First-principles data

According to SCAN, B2 AlRh (space group Pm-3m) (remark: doubtful) has a mean carrier speed at the Fermi energy of 5.496 10⁵ m/s.